{"formula": "Hg4BeSe5", "sg": "I-4, #82", "xc": "GW (G0W0 from HSE06)", "calculated smallest direct gap [eV]": 0.698}
{"formula": "CaRu2Ga3", "sg": "P6/mmm", "xc": "DFT (PBEsol)", "calculated band gap [eV]": 0.0}
{"formula": "orthorhombic SiS2", "sg": "Ibam, #72", "case": "ε_[100] = -1.5%, uniaxial", "xc": "HSE06+D3", "remark": "doubtful: the k-points may have missed a band edge, or a crossing of bands", "calculated band gap [eV]": 4.0}
{"formula": "Th2NAsO", "sg": "P3m1, #156", "case": "ε_biax = +1% in the (0001) plane", "xc": "r2SCAN+D3(BJ)-ATM", "energy relative to the unstrained cell [meV/atom]": 2.947, "mean in-plane stress, positive in tension [GPa]": 2.339}
{"formula": "PtEu4", "sg": "P2/m, #10", "xc": "HSE06 hybrid DFT", "lowest optical phonon at the zone centre (negative if imaginary) [cm⁻¹]": 19.73}
{"formula": "FeVF6", "sg": "R-3, #148", "case": "ε_biax = +1% in the (0001) plane", "xc": "DFT (PBEsol)", "remark": "doubtful", "lattice constant c [Å]": 13.27}
{"formula": "MgCN2", "sg": "R-3m, #166", "case": "[11-20], [1-100] shear strain component = +1.5%", "xc": "r2SCAN meta-GGA", "static dielectric constant": 8}
{"formula": "ordered Cs0.5K0.25Rb0.25AuSe", "sg": "Imm2, #44", "case": "+2% [100] uniaxial strain, lateral dimensions fixed", "xc": "DFT (PBEsol)", "energy relative to the unstrained cell [meV/atom]": 1.399, "uniaxial stress, positive in tension [GPa]": 0.650}